[PBEsol ΔSCF on r2SCAN+rVV10 geometries] amorphous HfO2 with 6.7 OH per nm², surface Hf atom (bonded to 6 O, and to N of the adsorbate; 3.2 Å below the adsorbate-free surface's top heavy atom) beside intact adsorbed HNMe2, coverage 0.84 per nm² (remark: its lab check passed, but had no case like this; one small patch, and a learned potential made the glass; its calibration, in a metal, may not carry over; less sure for a transition metal in a compound): core-level Hf 4f7/2 binding energy (from the vacuum level of the adsorbate-free surface, calibrated to one measured line) = 20.35 eV